Computed values

decomposition of adsorbed SiF2I to adsorbed SiF2 and adsorbed I on the silicon-terminated (10-11) face of hexagonal MoSi2 by harmonic transition-state theory on optB88-vdW//rev-vdW-DF2 (remark: the same calculation in rev-vdW-DF2 missed its lab check on barriers; the surface itself rearranges) → log₁₀ of the forward rate constant k_f (s⁻¹) at 200 °C 9.1, log₁₀ of the forward rate constant k_f (s⁻¹) at 300 °C 9.7, log₁₀ of the forward rate constant k_f (s⁻¹) at 400 °C 10.1, log10 of the reverse rate constant in s⁻¹ at 300 °C, per site at unit coverages 4.7
the reaction Si2H6* → SiH3SiH2* + H* on Mo(110) precovered with 10.7 Si per nm², 1.12 nm² cell by harmonic transition-state theory on RPBE//rev-vdW-DF2 (remark: the reactant is unbound in this method, so this means little) → log₁₀ of the forward rate constant k_f (s⁻¹) at 200 °C 9.6, log₁₀ of the forward rate constant k_f (s⁻¹) at 300 °C 10.0, log₁₀ of the forward rate constant k_f (s⁻¹) at 400 °C 10.3
Rh(CH3)Cl2* dissociation into RhCl2* and CH3* on Rh(111) by harmonic transition-state theory on optB88-vdW//rev-vdW-DF2 (remark: the same calculation in rev-vdW-DF2 missed its lab check on barriers) → log₁₀ of the forward rate constant k_f (s⁻¹) at 200 °C 9.0, log₁₀ of the forward rate constant k_f (s⁻¹) at 300 °C 9.5, log₁₀ of the forward rate constant k_f (s⁻¹) at 400 °C 9.9, log10 of the reverse rate constant in s⁻¹ at 300 °C, per site at unit coverages 8.7
CH3N(CH2)NH2* dissociation to CH2N(CH2)NH2* + H* at the (111) surface of iridium by harmonic transition-state theory on optB88-vdW//rev-vdW-DF2 (remark: the same calculation in rev-vdW-DF2 missed its lab check on barriers) → log₁₀ of the forward rate constant k_f (s⁻¹) at 200 °C 5.9, log₁₀ of the forward rate constant k_f (s⁻¹) at 300 °C 7.2, log₁₀ of the forward rate constant k_f (s⁻¹) at 400 °C 8.1, log10 of the reverse rate constant in s⁻¹ at 300 °C, per site at unit coverages 4.5
the reaction SiF2N(CH3)2* → SiFN(CH3)2* + F* on Si-terminated C49-TiSi2(021) (axes a < c < b) by harmonic transition-state theory on r2SCAN+rVV10//rev-vdW-DF2 (remark: the same calculation in rev-vdW-DF2 missed its lab check on barriers) → log₁₀ of the forward rate constant k_f (s⁻¹) at 200 °C 6.8, log₁₀ of the forward rate constant k_f (s⁻¹) at 300 °C 7.9, log₁₀ of the forward rate constant k_f (s⁻¹) at 400 °C 8.7, log10 of the reverse rate constant in s⁻¹ at 300 °C, per site at unit coverages 7.8
CH3C(CH2)CH3* dissociation to CH3C(CH2)CH2* + H* at the (0001) surface of ruthenium by harmonic transition-state theory on r2SCAN+rVV10//rev-vdW-DF2 (remark: the same calculation in rev-vdW-DF2 missed its lab check on barriers) → log₁₀ of the forward rate constant k_f (s⁻¹) at 200 °C 8.1, log₁₀ of the forward rate constant k_f (s⁻¹) at 300 °C 9.0, log₁₀ of the forward rate constant k_f (s⁻¹) at 400 °C 9.7, log10 of the reverse rate constant in s⁻¹ at 300 °C, per site at unit coverages 3.2, log₁₀ of the surface reaction probability per collision from the gas phase at 300 °C 0.0
reaction Ru(CH3C(O)CC(CH3)O)(acac)2* → Ru(acac)2* + CH3C(O)CC(CH3)O* on Al-terminated RuAl(100), acac: acetylacetonate by harmonic transition-state theory on optB88-vdW//rev-vdW-DF2 (remark: the same calculation in rev-vdW-DF2 missed its lab check on barriers; close to its periodic image, so may depend on the cell's size) → log₁₀ of the forward rate constant k_f (s⁻¹) at 200 °C 4.7, log₁₀ of the forward rate constant k_f (s⁻¹) at 300 °C 6.5, log₁₀ of the forward rate constant k_f (s⁻¹) at 400 °C 7.8
Al(CH3)2I* dissociation to Al(CH3)2* + I* at the (111) surface of copper by harmonic transition-state theory on optB88-vdW//rev-vdW-DF2 (remark: the same calculation in rev-vdW-DF2 missed its lab check on barriers; no saddle was found on the path) → log₁₀ of the forward rate constant k_f (s⁻¹) at 200 °C 12.7, log₁₀ of the forward rate constant k_f (s⁻¹) at 300 °C 13.1, log₁₀ of the forward rate constant k_f (s⁻¹) at 400 °C 13.1, log10 of the reverse rate constant in s⁻¹ at 300 °C, per site at unit coverages 13.1, log₁₀ of the surface reaction probability per collision from the gas phase at 300 °C 0.0
reaction Cu(iPr-amd)* → Cu* + iPr-amd* on Al-terminated θ-CuAl2(001) precovered with 3.8 CH3 per nm², 1.83 nm² cell, iPr-amd: N,N'-diisopropylacetamidinate by harmonic transition-state theory on RPBE//rev-vdW-DF2 (remark: the surface itself rearranges; the layer rearranges into a lower form than its reference; the search may have missed a lower arrangement of the layer; may be too fast, as any rise to the separated fragments isn't counted) → log₁₀ of the forward rate constant k_f (s⁻¹) at 200 °C 0.7, log₁₀ of the forward rate constant k_f (s⁻¹) at 300 °C 2.7, log₁₀ of the forward rate constant k_f (s⁻¹) at 400 °C 4.1, common logarithm of the reaction probability per surface collision from the gas phase at 300 °C, layer blocking not included 0.0
reaction Ni(dmap)* → Ni* + dmap* on Ni(111), dmap: 1-dimethylamino-2-propoxide by harmonic transition-state theory on rev-vdW-DF2 (remark: this method missed its lab check on barriers; close to its periodic image, so may depend on the cell's size; no saddle, as the path falls straight to the products) → log₁₀ of the forward rate constant k_f (s⁻¹) at 200 °C 3.9, log₁₀ of the forward rate constant k_f (s⁻¹) at 300 °C 5.3, log₁₀ of the forward rate constant k_f (s⁻¹) at 400 °C 6.2, log10 of the reverse rate constant in s⁻¹ at 300 °C, per site at unit coverages 8.6